First-principles data

At the r2SCAN level, Ta3Co3C (Fd-3m, no. 227) shows a largest atomic moment of 1.72 μB, a magnetisation of 0.55 T, a size of the spin polarisation at Fermi level of 0.00 % and a lead of parallel spins over the best other order of 24 meV per magnetic atom.
At the r²SCAN+rVV10 level, VTe2 (C2/m) (remark: the magnetic order is undecided) shows a largest atomic moment of 1.55 μB, a magnetisation of 0.20 T, a size of the spin polarisation at Fermi level of 57 % and a lead of parallel spins over the best other order of 2 meV per magnetic atom.
According to r2SCAN, Nb2FeB2 (P4/mbm, no. 127) has a largest atomic moment of 2.34 μB, a magnetisation of 0.00 T, a size of the spin polarisation at Fermi level of 0.00 % and a lead of parallel spins over the best other order of -50 meV per magnetic atom.
According to r²SCAN+U, Ca2ZnMn3Sn2O12 (P42/n, no. 86) has a largest atomic moment of 4.09 μB, a magnetisation of 0.59 T and a lead of parallel spins over the best other order of 6.5 meV per magnetic atom.